Calculated properties

| compound | space group | case | method | remark | result |
|---|---|---|---|---|---|
| cubic Fe7 Ni1 | No. 225 | - | OFR2 | not the ground state | electronic density of states near the Fermi level (within about 0.2 eV) 1.113 states/eV per atom; degree of spin polarisation around EF -74.04 %; largest atomic spin magnetic moment 2.657 Bohr magnetons |
| SrZnSi | P-6m2 | - | HISS | - | electronic density of states near the Fermi level (within about 0.2 eV) 0.215 states/eV per atom; Fermi velocity averaged over the Fermi surface 4.244 10⁵ m/s |
| orthorhombic C3 Hf3 N1 Ti1 | No. 38 | - | r2SCAN meta-GGA | - | electronic density of states near the Fermi level (within about 0.2 eV) 0.173 states/eV per atom |
| tetragonal Al3 Fe2 Ni1 | No. 123 | - | rev-vdW-DF2+SOC | - | electronic density of states near the Fermi level (within about 0.2 eV) 0.790 states/eV per atom; largest atomic spin magnetic moment 0.448 Bohr magnetons; magnitude of the largest atomic orbital magnetic moment 0.030 Bohr magnetons |
| cubic Br6 Cr1 Cs2 | No. 225 | uniaxial [110] strain of +1% | MS-B86bl | - | electronic density of states near the Fermi level (within about 0.2 eV) 1.637 states/eV per atom; degree of spin polarisation around EF 52.56 %; largest atomic spin magnetic moment 2.812 Bohr magnetons |
| Cu3InS6 | Cmmm | - | DFT-LDA | - | electronic density of states near the Fermi level (within about 0.2 eV) 0.691 states/eV per atom |
| monoclinic Re1 S4 Sn1 | No. 12 | P = 2 GPa | DFT-LDA | - | electronic density of states near the Fermi level (within about 0.2 eV) 0.636 states/eV per atom; largest atomic spin magnetic moment 0.000 Bohr magnetons |
| monoclinic Ta5 W2 | No. 12 | -1.5% equibiaxial strain in (001), other strain components zero | r2SCAN meta-GGA | - | electronic density of states near the Fermi level (within about 0.2 eV) 0.851 states/eV per atom; E(ε) − E(0) 13.15 meV per atom; average in-plane stress (tensile positive) -8.361 GPa |
| rhombohedral As1 Ba2 Ge1 Pd6 | No. 166 | - | HSE06 hybrid DFT | - | electronic density of states near the Fermi level (within about 0.2 eV) 0.376 states/eV per atom; Hill-averaged shear modulus GH 23.56 GPa; VRH-averaged elastic modulus E 64.82 GPa; C11 130.3 GPa; C12 67.77 GPa; C13 68.09 GPa |
| tetragonal Ni1 Rh1 Ti4 | No. 123 | - | r2SCAN meta-GGA | - | electronic density of states near the Fermi level (within about 0.2 eV) 0.649 states/eV per atom |
| SrPtGa6 | P4/mmm | - | rSCAN | - | electronic density of states near the Fermi level (within about 0.2 eV) 0.285 states/eV per atom |
| tetragonal Al6 Mg1 Sc1 | No. 123 | (001) biaxial strain, ε = +0.5% | HSE06 hybrid DFT | - | electronic density of states near the Fermi level (within about 0.2 eV) 0.302 states/eV per atom |
| tetragonal Ba2 Co1 N1 Na1 | No. 123 | - | r²SCAN+rVV10 | - | electronic density of states near the Fermi level (within about 0.2 eV) 0.469 states/eV per atom |
| A-type terbium sesquioxide | - | (0001) biaxial strain, ε = -1% | PBEsol+SOC | - | electronic density of states near the Fermi level (within about 0.2 eV) 2.628 states/eV per atom; largest atomic spin magnetic moment 5.751 Bohr magnetons; magnitude of the largest atomic orbital magnetic moment 1.638 Bohr magnetons |
| orthorhombic Ni3 Sc2 | No. 64 | - | r2SCAN meta-GGA | - | electronic density of states near the Fermi level (within about 0.2 eV) 0.677 states/eV per atom; Hill-averaged shear modulus GH 36.02 GPa; VRH-averaged elastic modulus E 98.89 GPa; Poisson's ratio from the Hill-averaged bulk and shear moduli 0.373; polycrystalline P-wave velocity 5.478 km s⁻¹; vt (polycrystal) 2.468 km s⁻¹ |
| tetragonal Co1 Cu3 Sc4 | No. 123 | -3.6% equibiaxial strain in (001), other strain components zero | DFT-LDA | - | electronic density of states near the Fermi level (within about 0.2 eV) 0.762 states/eV per atom; average in-plane stress (tensile positive) -10.55 GPa |
| monoclinic Ir2 Ni1 Se4 | No. 12 | - | DFT (PBEsol) | - | electronic density of states near the Fermi level (within about 0.2 eV) 0.710 states/eV per atom |
| tetragonal Mn1 Pd6 Ti1 | No. 123 | - | r2SCAN meta-GGA | - | electronic density of states near the Fermi level (within about 0.2 eV) 0.737 states/eV per atom; degree of spin polarisation around EF -4.79 %; largest atomic spin magnetic moment 4.188 Bohr magnetons |
| rhombohedral P1 Pt1 | No. 166 | (0001) biaxial strain, ε = -4.5% | r2SCAN meta-GGA | - | electronic density of states near the Fermi level (within about 0.2 eV) 0.424 states/eV per atom; Fermi velocity averaged over the Fermi surface 7.307 10⁵ m/s; average in-plane stress (tensile positive) -0.974 GPa |
| tetragonal Ge4 Mn1 Ni3 Y2 | No. 115 | - | DFT (PBEsol) | - | electronic density of states near the Fermi level (within about 0.2 eV) 0.550 states/eV per atom; degree of spin polarisation around EF 13.96 %; largest atomic spin magnetic moment 2.546 Bohr magnetons |
| orthorhombic Hf4 N1 | No. 64 | P = 5 GPa | MS-PBEl | - | electronic density of states near the Fermi level (within about 0.2 eV) 0.574 states/eV per atom |
| orthorhombic Ag1 In2 Sb1 | No. 38 | - | DFT (PBEsol) | - | electronic density of states near the Fermi level (within about 0.2 eV) 0.378 states/eV per atom; Fermi velocity averaged over the Fermi surface 7.000 10⁵ m/s |
| tetragonal Mn1 Ni1 Pt6 | No. 123 | - | PBEsol+SOC | - | electronic density of states near the Fermi level (within about 0.2 eV) 1.230 states/eV per atom; largest atomic spin magnetic moment 3.567 Bohr magnetons; magnitude of the largest atomic orbital magnetic moment 0.036 Bohr magnetons |
| orthorhombic Al2 Co1 Ga1 | No. 63 | (010) biaxial strain, ε = -3% | TM | - | electronic density of states near the Fermi level (within about 0.2 eV) 0.325 states/eV per atom |